Calculated properties

| Compound | Symmetry | Method | Calculated band gap Eg [eV] |
|---|---|---|---|
| SrSi₄O₉ | C2, #5 | GW (G0W0 from PBEsol) | 7.12 |